[rSCAN] In₂GaScN₄ (Pm): volume = 14 Å³ per atom
[LDA] brownmillerite-type Sr₂In₂O₅ (remark: doubtful: it includes the strain energy of another functional's geometry): energy of formation = -2.5 eV per atom
[LDA] RbLaNiO3 (Imm2), at 2 GPa: calculated smallest direct gap = 0.259 eV
[HSE06] MnSbS₃ (R3̄): net moment = 0.0 μB per atom
[GGA-PBE] Nb₃CrO₈ (Immm): volume = 11 Å³ per atom
[LDA] Cs2HgI4 (P21) (remark: doubtful): hole mass (harmonic mean over directions) = 0.497 m_e
[rev-vdW-DF2] TiSn3S7Se (P3m1), -4.5% uniaxial strain along [11-20]: volume = 22 Å³ per atom
[GGA-PBEsol] theta-Al2Cu (I4/mcm), +1% biaxial strain in the (001) plane: strain normal to the (001) plane = -0.722 %
[rVV10] ordered Al₀.₅Ga₀.₅ (P4/mmm), at 8 GPa: volume = 16 Å³ per atom
[BLYP] TlCuSnN₂ (P4̄m2): volume = 20 Å³ per atom
[r²SCAN] InBAl2N4 (P3m1): hole mass (harmonic mean over directions) = 0.704 m_e
[PET-OMAD-S (machine-learned potential)] 2H-CuInO₂, -1% biaxial strain in the (0001) plane: lowest optical phonon at the zone centre (negative if imaginary) = 31.67 cm⁻¹
[SevenNet-0 (machine-learned potential)] PdPtSbI (P3m1): lowest optical phonon at the zone centre (negative if imaginary) = 42.05 cm⁻¹
[HSE06@PBE] Na₂SeO (P31m), on the lattice of Na2SO: calculated band gap = 1.7 eV
[r²SCAN] ordered Ta₀.₅Nb₀.₅Co₃ (P6̄m2): volume = 12 Å³ per atom
[AM05] Nb₄AlN₅ (R3̄m) (remark: doubtful: it includes the strain energy of another functional's geometry): energy of formation = -1.3 eV per atom